Calculated properties

chalcopyrite zinc germanium diarsenide, +1.5% uniaxial strain along [001]; DFT-LDA; energy relative to the unstrained structure: 1.190 meV per atom; uniaxial stress σ (positive in tension): 1.164 GPa